First-principles data

r2SCAN on r2SCAN+rVV10 geometries gives a free-standing (011) film of 8 cation layers cut from monoclinic (P21/c) ZrO2 (at +3% biaxial strain, bare) (remark: not checked against measurements) a surface energy (mean of both faces, relative to the equally strained crystal) of 1.47 J/m², an energy relative to the bulk monoclinic (P21/c) phase without strain of 503.3 meV per cation, an energy of the equally strained crystal that it was cut from relative to the bulk monoclinic (P21/c) phase without strain of 43.4 meV per cation and a magnitude of the difference between its faces' vacuum levels of 0.00 eV.
LDA on r2SCAN+rVV10 geometries gives a slab model of the monoclinic Hf0.5Zr0.5O2 (101) surface (P21/c, free-standing, 12 cation layers) (clean surfaces, Hf and Zr occupying alternate lattice planes) (remark: not checked against measurements) a surface energy (mean of both faces) of 1.92 J/m², an energy relative to the bulk monoclinic (P21/c) phase of 410.0 meV per cation and a magnitude of the difference between its faces' vacuum levels of 0.01 eV.
r2SCAN+rVV10 gives a free-standing (010) slab of antipolar orthorhombic (Pbca) HfO2 with 6 cation layers (indexed using lattice parameters 10.0, 5.2 and 5.0 Å, applied biaxial strain of -3%, nothing adsorbed) (remark: not checked against measurements) a surface energy (mean of both faces, relative to the equally strained crystal) of 2.34 J/m², an energy relative to the bulk monoclinic (P21/c) phase without strain of 678.9 meV per cation, an energy of the equally strained crystal that it was cut from relative to the bulk monoclinic (P21/c) phase without strain of 102.4 meV per cation and a magnitude of the difference between its faces' vacuum levels of 0.00 eV.